| crystal | space group | system | method | remark | result |
|---|---|---|---|---|---|
| ReSTe | P-6m2 | - | PBEsol | doubtful: it includes the strain energy of another functional's geometry | E_form 0.02 eV/atom |
| PbO (lead(II) oxide) | - | ultrathin sheet, +2.4% uniaxial strain in its plane, at right angles to a shortest lattice vector, other dimensions held | PBE | - | electron band mass 0.44 m_e |
| Ga2BaH2 | P-3m1 | - | WC | doubtful: it includes the strain energy of another functional's geometry | E_form -0.47 eV/atom |
| Mo3Pt | Pm-3m | - | MACE-MPA-0 (machine-learned potential) | - | bulk modulus B0 276 GPa |
| Al6NbTa | Cmmm | -2.25% biaxial strain in the (010) plane | PBEsol | - | frequency of the lowest Γ-point optical mode (negative values denote imaginary frequencies) 149.8 cm⁻¹ |
| VMgCsF6 | Imma | - | r²SCAN | - | calculated Eg sampled on the k-grid (possibly larger than the full-zone gap, set to 0 when less than 0.1 eV) 0.93 eV |
| Ga2In3As5 | I-4m2 | -1.5% biaxial strain in the (100) plane | LAK | - | calculated band gap 0.44 eV |
| Co3Ag2Cu | P3m1 | - | PBE | - | calculated band gap 0.00 eV |
| AlScGaInO6 | Cm | -1.5% uniaxial strain along [010] | LDA | doubtful: it includes the strain energy of another functional's geometry | energy relative to the unstrained structure 0.040 meV atom⁻¹ |
| Al4Se3S | P3m1 | - | SevenNet-l3i5+D3(BJ) (machine-learned potential) | without LO-TO splitting | highest phonon wavenumber at q = 0 (without LO–TO splitting) 535 cm⁻¹ |
| LiAuF6 (lithium hexafluoroaurate) | R-3 | +0.8% biaxial strain in the (0001) plane | PBEsol | - | frequency of the lowest Γ-point optical mode (negative values denote imaginary frequencies) 103.2 cm⁻¹ |
| Sr2HfZrO6 | P4/m | - | TPSS | - | calculated Eg (direct) 3.771 eV |